Computed values

## triclinic Cu4 Se7 Si2 Te1 Zn2 in P1, No. 1, close pair
r2SCANh results
remark: doubtful: it includes the strain energy of another functional's geometry
pair interaction energy E_int (negative values indicate attraction): 0.143 eV

## Ca2PtGe3 in P6/mmm, Ga substituting for Ge, 1 in 12
DFT-PBEsol results
substitution energy E_sub: 0.18 eV

## KRb3Cd2Cl4Br4 in Amm2
MS1 results
remark: doubtful
harmonic mean of the directional hole effective masses: 4.301 m_e

## tetragonal Al4 Co3 Cu1 in P4/mmm, No. 123
DFT (LDA) results
density of states within about 0.4 eV of the Fermi energy: 0.421 states/eV per atom

## trigonal As1 Ga1 In1 Sb1 in P3m1, No. 156
optB88-vdW results
remark: doubtful: it includes the strain energy of another functional's geometry
formation enthalpy: -0.18 eV atom⁻¹

## hexagonal Al6 Ca1 Pt4 in P-6m2, No. 187, Hg substituting for Al (Hg_Al) (5-fold site), 1 in 18
DFT-PBEsol results
substitution energy E_sub: 1.69 eV

## tetragonal Ga1 Nb1 O4 in I41md, No. 109
SevenNet-l3i5 (machine-learned potential) results
remark: without LO-TO splitting
ω_max(Γ): 798 1/cm

## tetragonal Ca1 Pd2 Sc2 in P4/mbm, No. 127
PET-MAD-S 1.6 (machine-learned potential) results
bulk modulus B: 66 GPa

## rhombohedral Fe1 La2 Mg1 O6 in R-3, No. 148, neutral Fe monovacancy (V_Fe), 40-atom cell, from the pure elements
DFT-PBEsol results
formation enthalpy: 7.19 eV

## (1 0 0)-oriented tetragonal Cu1 Ga2 Hf2 surface in P4/mbm, No. 127, 12.7 Å film
PET-OMAD-S (machine-learned potential) results
surface energy: 2.05 J/m²

## monoclinic S1 Si1 Te1 in C2, No. 5
BEEF-vdW results
calculated band gap: 1.44 eV

## (1 0 0)-oriented orthorhombic Cd1 O3 Zn2 surface in Cmc21, No. 36, 10.1 Å film
DFT-PBEsol results
IP: 6.38 eV

## ZrS2 in Fd-3m, (001) surface, 12.9 Å film
MS-B86bl results
remark: doubtful: it includes the strain energy of another functional's geometry
surface energy: 0.40 J/m²

## Sr2CuSi in R3m, (11-20) surface, 6.2 Å film
hybrid DFT (HSE06) results
density of states within about 0.2 eV of the Fermi energy: 0.394 states/eV per atom

## hexagonal Co2 Ru1 Sc3 Sn3 in P-62m, No. 189
DFT-PBEsol results
elastic modulus C13: 91.93 GPa
elastic modulus C33: 147.0 GPa
elastic modulus C44: 70.93 GPa
Poisson's ratio (Voigt–Reuss–Hill average): 0.318
speed of sound (longitudinal, polycrystalline): 5.106 km/s
polycrystalline transverse sound velocity: 2.640 km/s

## (11-20)-oriented rhombohedral Ga1 N1 Zr2 surface in R3m, No. 160, 6.4 Å film
HISS results
calculated band gap: 0.00 eV